Crystal & Symmetry & System & Functional & Density of electronic states g(E) within roughly 0.2 eV on either side of the Fermi level [states/eV per atom] \\
\hline
Hf2TaGe6 & C222 & (001) surface, 20.7 Å film & HSE03 & 0.329 \\